B2GP-PLYP-D3(BJ)//ωB97X-D3(BJ) run on gaseous CoH(iPr-amd), name: (N,N'-diisopropylacetamidinato)hydridocobalt (remark: not checked against measurements; the double hybrid and the other functionals disagree; spin-contaminated; an electronic state is unsure) finished: vertical electron affinity (VEA) = -0.35 eV
ωB97M-V//ωB97X-D3(BJ) run on gaseous Cr(C6H6)(CO)2, name: (benzene)dicarbonylchromium (remark: not checked against measurements; a ground state's spin is unsure; spin-contaminated) finished: vertical electron affinity (VEA) = 0.51 eV
r2SCAN-D4//ωB97X-D3(BJ) run on gaseous Co(acac)(CO), name: (acetylacetonato)(carbonyl)cobalt (remark: not checked against measurements; the double hybrid and the other functionals disagree) finished: vertical electron affinity (VEA) = 0.80 eV, adiabatic EA = 0.94 eV